DFT results

| Compound | Space group | Functional | Result |
|---|---|---|---|
| Rb2NaIrBr6 | P-3m1 | r2SCAN+rVV10 | valence-band hole effective mass within the ab plane 3.3 m_0; m*_h,∥c 4.1 m_0 |
| C12H13N3O2S | No. 2 | r2SCAN+rVV10 | hole effective mass m_h* at 8° from [100] 1.8 m_0; hole effective mass at 9° from the normal to the ac plane 6.3 m_0; m_h* (14° from c) 22 m_0 |
| rhombohedral ErOF | - | r²SCAN | valence-band hole effective mass within the ab plane 1.9 m_0 |
| CuP2 | No. 14 | r²SCAN | effective mass of holes at 25° to the bc-plane normal 0.46 m_0; hole effective mass along [010] 0.49 m_0; m_h* (25° from c) 0.86 m_0 |
| AgCsH2Cl4 | No. 23 | r2SCAN+rVV10 | a-axis hole mass m_h,a 6.3 m_0; hole effective mass along [010] 9.0 m_0; m*_h,∥c 12 m_0 |
| C13H8N2O5 | No. 2 | r2SCAN+rVV10 | hole effective mass m_h* at 15° from [100] 19 m_0; effective mass of holes in a direction inclined at 19° to [1−10] 25 m_0; hole eff. mass (8° from ab-plane normal) 30 m_0 |
| Rb2In2B2P4O18H2 | No. 2 | r²SCAN | hole effective mass m_h* at 13° from [100] 4.4 m_0; effective mass of holes in a direction inclined at 9° to [01−1] 7.6 m_0 |
| ordered Mg0.75Zn0.25Br2 | No. 166 | r2SCAN+rVV10 | valence-band hole effective mass within the ab plane 4.5 m_0; m*_h,∥c 1.6 m_0 |
| Mg3(AsO4)2 | P21/c | r²SCAN | hole effective mass m_h* at 5° from [100] 3.8 m_0; hole eff. mass (5° from ab-plane normal) 19 m_0; hole effective mass along [010] 42 m_0 |
| V2Co2O7 | No. 14 | r2SCAN+U | a-axis hole mass m_h,a 3.5 m_0; hole effective mass along [010] 24 m_0 |
| KMnBrCl2 | P4/mmm | r2SCAN+U+rVV10 | valence-band hole effective mass within the ab plane 2.8 m_0; m*_h,∥c 1.1 m_0 |
| NaTaSeS | P63mc | r²SCAN | valence-band hole effective mass within the ab plane 0.83 m_0; m*_h,∥c 0.47 m_0 |
| AgBiP2Se6 | R-3 | r2SCAN+rVV10 | valence-band hole effective mass within the ab plane 2.6 m_0; m*_h,∥c 1.3 m_0 |
| CsYSe2O8 | No. 147 | r²SCAN | valence-band hole effective mass within the ab plane 8.2 m_0; m*_h,∥c 18 m_0 |
| PaSr2Tl3Te6 | No. 12 | r2SCAN+rVV10 | hole eff. mass (18° from ab-plane normal) 0.40 m_0; hole effective mass along [010] 0.65 m_0; hole effective mass m_h* at 18° from [100] 0.67 m_0 |
| Na2LaCeTi4O12 | C2 | r2SCAN+U | hole effective mass along [010] 36 m_0; hole effective mass m_h* at 4° from [100] 38 m_0; hole eff. mass (4° from ab-plane normal) 49 m_0 |
| PaMnLiSe4 | No. 74 | r2SCAN+rVV10 | a-axis hole mass m_h,a 0.56 m_0; hole effective mass along [010] 2.5 m_0; m*_h,∥c 13 m_0 |
| Bi3SnNa2K3 | No. 73 | r2SCAN+rVV10 | m*_h,∥c 0.41 m_0; a-axis hole mass m_h,a 0.52 m_0; hole effective mass along [010] 24 m_0 |
| Sr2H2Po | No. 139 | r²SCAN | valence-band hole effective mass within the ab plane 0.38 m_0; m*_h,∥c 29 m_0 |
| C16H12BrNO3 | No. 2 | r2SCAN+rVV10 | hole effective mass m_h* at 10° from [010] 9.5 m_0 |
| CmSiS3 | P21/c | r²SCAN | effective mass of holes at 23° to the bc-plane normal 0.72 m_0; effective mass of holes in a direction inclined at 2° to [10−1] 1.6 m_0; hole effective mass along [010] 2.5 m_0 |
| CaGeS2 | Pmc21 | r²SCAN | hole effective mass along [010] 0.35 m_0; a-axis hole mass m_h,a 0.64 m_0; m*_h,∥c 0.92 m_0 |
| C7H8FNO2S | P21/c | r2SCAN+rVV10 | effective mass of holes in a direction inclined at 7° to [10−1] 6.3 m_0; hole eff. mass (21° from ab-plane normal) 8.0 m_0; hole effective mass along [010] 17 m_0 |
| NO2F | No. 14 | r2SCAN+rVV10 | hole effective mass m_h* at 3° from [100] 7.6 m_0; hole effective mass along [010] 8.4 m_0 |